Computed values

According to harmonic transition-state theory on optB88-vdW//rev-vdW-DF2, SiH₃Cl* → SiH₂Cl* + H* on Si-terminated C54-TiSi₂(111) with 17.6 Ti/nm² preadsorbed (1.36 nm² cell) (remark: the same calculation in rev-vdW-DF2 missed its lab check on clean surfaces' barriers; the program warned about an electronic state; an adsorbed state may be short-lived; the path may rise further; only an estimate, as no saddle converged; may be too fast, as any rise to the separated fragments isn't counted; a reactant or product has no intact minimum; further bonds break past the saddle) has a lg(k_rev/s⁻¹) at 300 °C, site-normalised, unit coverages of -12.6. According to harmonic transition-state theory on RPBE//rev-vdW-DF2, W(CH₃)₆* dissociation into W(CH₃)₅* and CH₃* on W(110) has a lg(k_rev/s⁻¹) at 300 °C, site-normalised, unit coverages of -14.8 and a log10 of the reactive sticking coefficient at 300 °C of -8.6. At the harmonic transition-state theory on rev-vdW-DF2 level, the reaction MoCp(NO)* → Mo(NO)* + (Cp)* on Mo(111) (remark: this method missed its lab check on barriers; a reactant or product has no intact minimum) shows a lg(k_rev/s⁻¹) at 300 °C, site-normalised, unit coverages of 8.4. At the harmonic transition-state theory on rev-vdW-DF2 level, *(CH₃)₃CN → *CH₃C(CH₂)(CH₃)N + *H on t-MoSi₂(112) (tetragonal phase, Si-terminated) (remark: this method missed its lab check on barriers; the surface itself rearranges) shows a lg(k_rev/s⁻¹) at 300 °C, site-normalised, unit coverages of -5.7. At the harmonic transition-state theory on r²SCAN+rVV10//rev-vdW-DF2 level, MoO₂(NH₃)Cl₂_ads → MoO₂Cl₂_ads + NH₃_ads on Mo₂N(001) (β phase, Mo/N surface termination) (remark: the same calculation in rev-vdW-DF2 missed its lab check on barriers; the program warned about an electronic state; a lower minimum than the products' lies just after the saddle) shows a lg(k_rev/s⁻¹) at 300 °C, site-normalised, unit coverages of 4.3. At the harmonic transition-state theory on RPBE//rev-vdW-DF2 level, *CHOH → *COH + *H on t-WSi₂(112) (tetragonal phase, Si-terminated) shows a lg(k_rev/s⁻¹) at 300 °C, site-normalised, unit coverages of 3.2. At the harmonic transition-state theory on optB88-vdW//rev-vdW-DF2 level, the reaction cyclo[C(CH2CH3)(SiH)CHCHCHCH]* → (EtCp)* + SiH* on Ni/Si-terminated NiSi(111) (remark: the same calculation in rev-vdW-DF2 missed its lab check on barriers) shows a lg(k_rev/s⁻¹) at 300 °C, site-normalised, unit coverages of 0.5. According to harmonic transition-state theory on optB88-vdW//rev-vdW-DF2, the reaction O2* → 2 O* on Ru(0001) precovered with 2.9 tmm per nm² (1.02 nm² cell, tmm: trimethylenemethane) (remark: the same calculation in rev-vdW-DF2 missed its lab check on clean surfaces' barriers; no saddle, as the path falls straight to the products) has a lg(k_rev/s⁻¹) at 300 °C, site-normalised, unit coverages of -17.2. At the harmonic transition-state theory on optB88-vdW//rev-vdW-DF2 level, the reaction AlCpI2* → AlCpI* + I* on Al-terminated θ-CuAl2(001) (remark: the same calculation in rev-vdW-DF2 missed its lab check on barriers) shows a lg(k_rev/s⁻¹) at 300 °C, site-normalised, unit coverages of 12.5 and a log10 of the reactive sticking coefficient at 300 °C of 0.0. According to harmonic transition-state theory on optB88-vdW//rev-vdW-DF2, the surface reaction H₂O(ads) + O(ads) → 2 OH(ads) on Rh(211) (remark: the same calculation in rev-vdW-DF2 missed its lab check on barriers; the barrier may be too low, as DFT didn't follow the whole path) has a lg(k_rev/s⁻¹) at 300 °C, site-normalised, unit coverages of 7.3. At the harmonic transition-state theory on rev-vdW-DF2 level, the dissociation of adsorbed Al(N(CH₃)₂)I into adsorbed AlI and N(CH₃)₂ on Al-terminated Al₃Ta(110) (remark: this method missed its lab check on barriers; the surface itself rearranges) shows a lg(k_rev/s⁻¹) at 300 °C, site-normalised, unit coverages of 8.7. At the harmonic transition-state theory on rev-vdW-DF2 level, the elementary step Al(CH₃)₂* + CoCl₂* → Al(CH₃)₂Cl* + CoCl* on Al/Co-terminated CoAl(110) (remark: this method missed its lab check on barriers; the program warned about an electronic state; the saddle has no imaginary mode on a rigid slab; close to its periodic image, so may depend on the cell's size; a lower path, on which other bonds change too, may exist; the barrier may be too low, as DFT didn't follow the whole path) shows a lg(k_rev/s⁻¹) at 300 °C, site-normalised, unit coverages of 5.6.